DFT results

[hybrid DFT (HSE06)] 4H-SiC (P63mc), C on Si's site next to Cl on C's site, 4H polytype, charge 0, spin 1/2, on the hexagonal site of C and the quasi-cubic site of Si, about Cs symmetry, nucleus: C with 4 Si at 1.83 to 1.89 Å, 1.83 Å from the atom with the most spin: A_iso(¹³C) = 26.8 MHz, dipolar part of the ¹³C hyperfine interaction, (A∥ − A_iso)/2 = 1.98 MHz, atomic spin population (Voronoi partitioning) = 0.030 electrons, atomic s spin population ρs (PAW sphere) = 0.004 electrons, p contribution to the site's PAW-sphere spin magnetisation = 0.004 electrons
[PBEsol on HSE06 geometries] C (Fd-3m), Mg on C's site next to a vacancy of C, charge +1, spin 3/2, about C2h symmetry, nucleus: C with 4 C at 1.49 to 1.55 Å, 1.49 Å from the atom with the most spin, mean of 2 alike (remark: a state with opposed spins is lower; the ground state is unsure; not a gapped ground state in this method): A_iso(¹³C) = -4.21 MHz, dipolar part of the ¹³C hyperfine interaction, (A∥ − A_iso)/2 = 0.60 MHz, atomic spin population (Voronoi partitioning) = 0.004 electrons